Calculated properties

Ba2CrF6 (P21/c, No. 14) by r²SCAN+U => Neel temperature 1.0 K, mean field temperature 1.5 K, Curie Weiss temperature -1.0 K, magnon bandwidth 0.21 meV, fastest magnon speed 0.12 km/s, slowest magnon speed 0.07 km/s
MnIrZn2 (I4/mmm), 193Ir Mössbauer spectrum by r2SCAN meta-GGA => isomer shift against Ir metal (Ir) -0.11 mm/s